DFT results

Compound, System, Functional, Remark, Result
c-Si, "In-Si pair (In_Si–Si_i), charge 0, spin 1/2, about Cs symmetry, nucleus: Si with 4 Si at 2.36 to 2.37 Å, 4.72 Å from the atom with the most spin", HSE06, probably depends on the cell's size, N↑ − N↓ in the atom's Voronoi cell 0.026 electrons; s contribution to the site's PAW-sphere spin magnetisation 0.009 electrons; net p-electron spin within the atom's projector augmented-wave sphere 0.007 electrons
4H-SiC, "B replacing Si (B_Si), 4H polytype, charge 0, spin 1/2, on the hexagonal site of Si, about Cs symmetry, nucleus: Si with 4 C at 1.86 to 1.89 Å, 1.86 Å from the atom with the most spin, mean of 2 alike", PBEsol on HSE06 geometries, -, N↑ − N↓ in the atom's Voronoi cell 0.009 electrons